a free-standing rutile (P42/mnm) GeO$_{2}$(101) slab with 6 cation layers (2×1 cell of area 46 Å², 2 O on each side replaced one-for-one with NH) was studied in one-shot HSE06 on r2SCAN+rVV10 orbitals and geometries (remark: not checked against measurements; sensitive to the arrangement of H), where its ΔIP vs. bare film (bulk VBM reference, mean of both surfaces) equals -0.43 eV.
an unsupported 8-cation-layer (101) slab cleaved from ferroelectric o-ZrO$_{2}$ (Pca21) (polar along c, each face carrying 3 H$_{2}$O per 37 Å² surface cell) was studied in one-shot HSE06 on r2SCAN+rVV10 orbitals and geometries (remark: not checked against measurements; the bare film is only metastable; it may have no barrier to the lower form; sensitive to the arrangement of H; only metastable), where its ΔIP vs. bare film (bulk VBM reference, mean of both surfaces) equals -0.46 eV.
an unsupported 8-cation-layer (101) slab cleaved from ferroelectric o-Hf$_{0.5}$Zr$_{0.5}$O$_{2}$ (Pca21) (c as the polar axis, Hf layers alternating with Zr layers, each surface carrying 3 adsorbed HCl per 37 Å²) was studied in r2SCAN+rVV10 (remark: not checked against measurements; the bare film is only metastable; it may have no barrier to the lower form; sensitive to the arrangement of H; only metastable), where its ΔIP vs. bare film (bulk VBM reference, mean of both surfaces) equals 2.11 eV.
Within r2SCAN+rVV10, a free-standing θ-Al$_{2}$O$_{3}$(001) slab (C2/m) with 6 cation layers (hkl for a 11.8 × 2.9 × 5.6 Å cell, 2×1 in-plane cell, +2 NH$_{3}$ per face per 34 Å²) (remark: not checked against measurements; sensitive to the arrangement of H) is found to have a ΔIP vs. bare film (bulk VBM reference, mean of both surfaces) of -4.01 eV.
an unsupported 8-cation-layer (101) slab cleaved from ferroelectric o-HfO$_{2}$ (Pca21) (polar along c, added Cl⁻/H⁺ ion pairs at 1 per 36 Å² cell, anion on the positive face and cation on the negative) was studied in HSE06 on r2SCAN+rVV10 geometries (remark: not checked against measurements; the bare film is only metastable; sensitive to the arrangement of H), where its ΔIP vs. bare film (bulk VBM reference, mean of both surfaces) equals 0.01 eV.